Na3AlSiSe [Ima2, no. 46] | SevenNet-0+D3(BJ) (machine-learned potential) | lowest optical phonon at the zone centre (negative if imaginary) 66.15 cm⁻¹
Al2AsSb [R3m, no. 160], +2% [11-20] uniaxial strain | SevenNet-0 (machine-learned potential) | lowest optical phonon at the zone centre (negative if imaginary) 67.38 cm⁻¹
GeV2Te4 [I-4m2, no. 119] | PET-OMat-S (machine-learned potential) | lowest optical phonon at the zone centre (negative if imaginary) -40.65 cm⁻¹
WO3 [Pm-3m], -4.5% uniaxial strain along [001], other dimensions held | vdW-DF-cx | lowest optical phonon at the zone centre (negative if imaginary) -337.6 cm⁻¹